With RPBE//rev-vdW-DF2, we obtain for TiF3 on the mixed nitrogen/titanium-terminated TiN (100) surface (remark: the same calculation in rev-vdW-DF2 missed its lab check on binding energies) a harmonic free energy of adsorption at 10 Pa (200 °C) of -0.09 eV, a harmonic free energy of adsorption at 10 Pa (300 °C) of 0.19 eV and a harmonic free energy of adsorption at 10 Pa (400 °C) of 0.46 eV.

With PBE0-D3(BJ)/SMD//B3LYP-D4 with no outer waters, we obtain for the aqueous conversion of [Au(C2O4)(H2O)2]⁺ (square planar, singlet, ligand bound by 2 carboxyl O) to [Au(C2HO4)(OH)(H2O)2]⁺ (square planar, singlet, ligand bound by 1 carboxyl O, protonated at carboxyl O) (balanced by liquid water; ligand, in any protonation state: oxalate) (remark: not checked against measurements) a standard Gibbs energy change at 25 °C of 15.8 kJ/mol.

Calculations on a Si_Ga-V_N pair in GaN (M_tot = 1 μ_B at q = +3, M_tot = 0 μ_B at q = +2, metastable state at q = +3) with HSE06 (remark: one charge is never the lowest (negative U); the pair isn't bound at some charges; such values missed their lab check) yield an emission width at 0 K (electron capture at charge +3) of 0.44 eV.

With DD-r2SCAN, we obtain for F on O's site next to F on O's site in MgO [Fm-3m] (in its lowest form at each charge) (remark: the pair may not be bound; not checked against measurements) a relaxation volume (charge +2, Fermi level at the valence band top) of 5.0 Å³, a relaxation volume (charge +2, Fermi level at the conduction band bottom) of 25.7 Å³, a slope of the formation energy with tensile biaxial strain in the (001) plane (charge +2, Fermi level at the valence band top, minimum over orientations) of -86 meV/%, a slope of the formation energy with tensile biaxial strain in the (001) plane (charge +2, Fermi level at the valence band top, maximum over orientations) of -75 meV/%, a slope of the formation energy with tensile strain under uniaxial stress along [110] (charge +2, Fermi level at the valence band top, minimum over orientations) of -42 meV/% and a slope of the formation energy with tensile strain under uniaxial stress along [110] (charge +2, Fermi level at the valence band top, maximum over orientations) of -35 meV/%.

Calculations on Si–O bond cleavage in the silicon oxynitride cluster model Si(NHSiH3)2(OH)-OSiH3 by OH⁻ in aqueous solution (3 additional explicit water molecules, 1 M etchant, associative mechanism) with ωB97M-V/C-PCM//B3LYP-D4 (remark: this method missed its lab check; the change with temperature is unreliable) yield a log10 of the Eyring rate per bond in s⁻¹ (80 °C, 1 mol/L of etchant) of 6.1.

With optB88-vdW//r2SCAN+rVV10, we obtain for the reaction tBuCOOH → O2CtBu* + H* (by O-H scission, opening one of the surface's Si-N bonds; tBuCOOH = pivalic acid) on NH2/NH-terminated amorphous Si3N4 (4.3 NH2/nm², 4.3 NH/nm²) (cell footprint 1.16 nm²) (remark: not checked against measurements; its edge-sharing tetrahedra may be unusually reactive; one patch of a glass that a learned potential made; the slab has a lower form) a reaction energy (from the separated reactants to the adsorbed products) of -1.48 eV.

With HISS, we obtain for oxygen vacancy with 2 incorporated fluorine atoms near the interface of amorphous HfO2 on amorphous In3GaZn2O8 (2.9 angstroms inside the In3GaZn2O8 (amorphous) from interface 1) (remark: one site in one model; not checked against measurements) a binding energy (positive if bound) relative to 2 free F atoms (charge 0 before and after) of 9.93 eV and a binding energy (positive if bound) relative to 2 free F atoms (Fermi level at the CBM of amorphous In3GaZn2O8) of 9.93 eV.

Calculations on an adlayer of SiH3 on Pt(111) (1.29 nm² cell) with rev-vdW-DF2 yield a work function (3.1 per nm²) of 5.63 eV and a mean Bader charge per adsorbate (3.1 per nm²) of 0.55 e.

Calculations on gaseous IrO2I (name: iododioxoiridium) with ωB97M-V//ωB97X-D3(BJ) (remark: not checked against measurements) yield a vertical ionization energy of 9.81 eV, an adiabatic ionization energy of 9.79 eV and an adiabatic electron affinity of 2.69 eV.

Calculations on L12 Mg3In (single-crystalline, (110) top surface, in-plane current with I ⟂ [001], specularity parameter p = 0 at all surfaces) with r2SCAN + a Boltzmann size-effect model (remark: not checked against measurements; its bulk resistivity comes from a calculation that missed its lab check) yield a square-wire resistivity at 295 K (5 nm wide) of 22.7 μΩ cm, a square-wire resistivity at 295 K (10 nm wide) of 14.8 μΩ cm and a square-wire resistivity at 295 K (20 nm wide) of 10.5 μΩ cm.

Calculations on a surface Hf atom (bonded to 6 O and H; 0.8 Å below the adsorbate-free surface's top heavy atom; one of 2 alike) beside reacted trisilylamine (split into SiH3 (on O) and H6NSi2 (on Hf)) on pristine monoclinic HfO2(-111) (coverage 0.76 × 10¹⁴ cm⁻²) with r2SCAN+rVV10 (remark: other products may be lower) yield a shortest bond length Hf-O of 1.96 Å, a longest bond length Hf-O of 2.32 Å and a bond length Hf-H of 2.23 Å.

With HSE06-D3//r2SCAN+rVV10, we obtain for AlCl3 adsorbed on the clean α-Al2O3(0001) surface (adsorbed as the whole molecule, 0.73 per square nanometre) (remark: not checked against measurements; counts from the monomer, though the vapour can be largely dimers) an adsorption energy (negative if bound) of -5.88 eV.

Calculations on the reaction Sr-O + H2O → Sr-OH + H-O of one molecule with one Sr-O bond in a-SrTiO3 (for cleavage of one typical Sr–O bond of length 2.65 Å, Sr center bound to 7 O, departing O bound to 1 Ti and 3 Sr, angles at O of 101°, 116° and 125° to the bond) with r2SCAN on r2SCAN+rVV10 geometries (remark: not checked against measurements; a learned potential made the glass; other bonds change too; the search is unsure in glasses with a metal) yield an energy of the molecule beside the bond before it reacts (relative to the free gas and the empty glass) of 0.29 eV.

With RPBE on r2SCAN+rVV10 geometries, we obtain for a short-circuited Rh(001)/BaTiO3(001)/Rh(001) capacitor with a tetragonal P4mm film (16 cation planes thick, ending in TiO2 below and BaO above, fcc Rh strained to fit the film, abrupt single-domain model, polarized toward the top interface) (remark: not checked against measurements) an out-of-plane electric field in the film (negative if it opposes the polarization) of 1.0 MV/cm.

With RPBE on rescaled rev-vdW-DF2 geometries, we obtain for Ti substituting for one Nb atom at a depth of 4.1 Å in Si-terminated NbSi2(10-12) (remark: the same calculation in rev-vdW-DF2 missed its lab check on pure metals) a substitution energy (Ti taken from solid Ti, Nb returned to solid Nb) of 0.12 eV.

With r2SCAN+rVV10 with PBEsol's Born charges and ε∞, we obtain for the layered Ruddlesden-Popper perovskite Ba2HfO4 (film orientation: (001), biaxial strain: +2%, SG: I4/mmm, axes: ideal RP cell, a ≤ b, T: 0 K, single domain, constant strain) (remark: not checked against measurements; functionals give different space groups) a mean static permittivity of 39.9, a static permittivity normal to the film of 16.8, a static permittivity along a of 51.4, a static permittivity along b of 51.4 and a static permittivity along c of 16.8.

Calculations on the gas-phase electron–HCN collision process yielding the CH⁺ fragment ion, a neutral N atom and 2 free electrons (parent molecule: hydrogen cyanide) with r2SCAN-D4//ωB97X-D3(BJ) yield a thermochemical threshold energy at 0 K of 20.49 eV.

Calculations on a Si dangling bond (backed by three Si, a model of the Pb1 centre) near the interface of Si4O5N2 on Si(001) (1.1 Å into the Si from interface 2) with r2SCAN (remark: one site in one model; the same calculation in HSE06 failed its lab check) yield an effective correlation energy U (charge 0) of 1.02 eV.

Calculations on [RuO(H2O)5]2+ in water (octahedral triplet, two unpaired electrons) with ωB97M-V/SMD//B3LYP-D4 with no outer waters yield an intrinsic atomic orbital charge on Ru of 1.47 e, an intrinsic atomic orbital charge on the oxo ligand of -0.54 e, a mean intrinsic atomic orbital charge per water ligand of 0.21 e, an intrinsic atomic orbital charge on the most positive H of 0.452 e and a spin population on Ru of 1.12.

Calculations on the aqueous cleavage of the Si-C bond of SiF3-CH3 (a cluster model of a low-k organosilicate) by water (3 further explicit waters, in pure water, associative path) with ωB97M-V/C-PCM//B3LYP-D4 (remark: this method missed its lab check) yield a Gibbs energy of the reactant complex relative to the separated reactants (25 °C) of 29.2 kJ/mol, a Gibbs energy of the first transition state relative to the separated reactants (Si-O forms, 25 °C) of 36.9 kJ/mol, a Gibbs energy of the intermediate relative to the separated reactants (adduct, 25 °C) of 32.8 kJ/mol, a Gibbs energy of the second transition state relative to the separated reactants (Si-C breaks and 2 H transfers, 25 °C) of 161.5 kJ/mol and a Gibbs energy of the product complex relative to the separated reactants (25 °C) of -43.0 kJ/mol.

Calculations on ZnMe2 adsorbed on bare amorphous InGaZnO4 (coverage 0.86 per nm², reacted: split into ZnCH3 (on O) and CH3 (on In), 1 Zn-C bond opened) with ωB97M-V//r2SCAN+rVV10 (remark: not checked against measurements; one small patch, and a learned potential made the glass; other products may be lower) yield a reactive adsorption energy from the gas (negative if exothermic) of -2.49 eV.

With PBE0-D3(BJ)//ωB97X-D3(BJ), we obtain for the gas-phase RhCl(CO)2 + AlI3 ligand-exchange product complex before dissociation into RhI(CO)2 and AlClI2 (spin multiplicity 1) (remark: not checked against measurements) an enthalpy at 298 K relative to the separated reactants of -221.3 kJ/mol.

Calculations on the aqueous cleavage of the Si-C bond of Si(OH)3-CH2CH2SiH3 (a cluster model of SiC or SiCO) by HF2⁻ (3 further explicit waters, etchant at 1 mol/L, direct path with no adduct) with r2SCAN-D4/SMD//B3LYP-D4 (remark: this method missed its lab check; the change with temperature is unreliable) yield a log10 of the Eyring rate per bond in s⁻¹ (80 °C, 1 mol/L of etchant) of -9.9.

Calculations on the gas-phase dissociative ionization e⁻ + BMe2 → BMe + CH3⁺ + 2 e⁻ with PBE0-D3(BJ)//ωB97X-D3(BJ) (remark: not checked against measurements) yield a thermochemical threshold energy at 0 K of 13.44 eV.